Computed values

LDA gives trigonal MgAl2 (space group P-3m1) (fixed CdAl2 cell) (remark: doubtful) a N(E) within ~0.2 eV of E_F of 0.354 states/eV per atom.
PW91 gives trigonal MoSi4C5 (space group P3m1) (under uniaxial strain of -1.5% in the [0001] direction) a N(E) within ~0.2 eV of E_F of 0.142 states/eV per atom.
LDA predicts that monoclinic GeSiCSn (space group Cm) has a N(E) within ~0.2 eV of E_F of 0.309 states/eV per atom.
rev-vdW-DF2 predicts that rhombohedral Sn4C3Ge (space group R3m) has a N(E) within ~0.2 eV of E_F of 0.202 states/eV per atom.
GGA-PBEsol predicts that CsCl-type GdMg (remark: doubtful) has a N(E) within ~0.2 eV of E_F of 1.178 states/eV per atom and a spin polarisation in the vicinity of the Fermi level of -15.22 %.
r2SCAN+rVV10 predicts that orthorhombic TiRu3Al6 (space group Amm2) has a N(E) within ~0.2 eV of E_F of 0.343 states/eV per atom.
optB86b-vdW predicts that monoclinic ZrNb3Si4 (space group Pm) has a N(E) within ~0.2 eV of E_F of 0.564 states/eV per atom.
GGA-PBEsol gives Ge (germanium) a N(E) within ~0.2 eV of E_F of 0.018 states/eV per atom, a G_Hill of 48.00 GPa, an isotropic Young's modulus in the Voigt–Reuss–Hill (VRH) scheme of 116.4 GPa, an elastic stiffness c11 of 114.5 GPa, an elastic stiffness c12 of 43.81 GPa and an elastic stiffness c44 of 58.91 GPa. Experiment gives it a shear modulus of 53 GPa, a Young's modulus of 128 GPa, a C11 of 129 GPa (single crystal, 300 K), a C12 of 48.26 GPa and a C44 of 67 GPa (cubic, single crystal, 298 K, adiabatic).
GGA-PBE gives tetragonal ordered Ag2Sb0.5As0.5 (space group P4mm) (under uniaxial strain of -3% in the [100] direction) a N(E) within ~0.2 eV of E_F of 0.416 states/eV per atom, an energy relative to the unstrained structure of 1.598 meV per atom and a uniaxial tensile stress (negative in compression) of -0.887 GPa.
GGA-PBE predicts that rhombohedral LuSnPBr (space group R3m) (under uniaxial strain of -0.75% in the [0001] direction) has a N(E) within ~0.2 eV of E_F of 0.585 states/eV per atom and an average v_F of 2.507 10⁵ m/s.
SCAN gives rhombohedral RuNiSi4 (space group R-3m) a N(E) within ~0.2 eV of E_F of 0.342 states/eV per atom.
WC gives a sheet of MoReSe4 (+3% biaxial strain in its plane) a N(E) within ~0.2 eV of E_F of 0.551 states/eV per atom.
GGA-PBE predicts that orthorhombic Ni5AuSn2 (space group Amm2) has a N(E) within ~0.2 eV of E_F of 0.605 states/eV per atom.
LDA predicts that trigonal CrCuSeTe (space group P3m1) (under uniaxial strain of +0.8% in the [0001] direction) has a N(E) within ~0.2 eV of E_F of 0.261 states/eV per atom, an average v_F of 3.316 10⁵ m/s, a spin polarisation in the vicinity of the Fermi level of 67.57 % and a maximum atom-resolved spin moment of 3.212 μB.
AM05 gives orthorhombic CuVSSe (space group Pmm2) (biaxial ε_∥ = +0.5%, (001) plane) a N(E) within ~0.2 eV of E_F of 0.440 states/eV per atom, an average v_F of 2.494 10⁵ m/s, a spin polarisation in the vicinity of the Fermi level of 99.88 % and a maximum atom-resolved spin moment of 1.889 μB.
GGA-PBE gives awaruite (Ni3Fe) a N(E) within ~0.2 eV of E_F of 0.750 states/eV per atom, an average v_F of 2.978 10⁵ m/s, a spin polarisation in the vicinity of the Fermi level of -58.42 %, a G_Hill of 97.87 GPa, an isotropic Young's modulus in the Voigt–Reuss–Hill (VRH) scheme of 252.2 GPa and an elastic stiffness c11 of 281.9 GPa. Measurements on it find a C11 of 246 GPa (298 K).